First-principles data

Calculations on alpha-B2O3 with r²SCAN (remark: with a line 99% as strong at 723 cm⁻¹) yield a Raman shift of the most intense line above 50 cm⁻¹ of 217 cm^-1.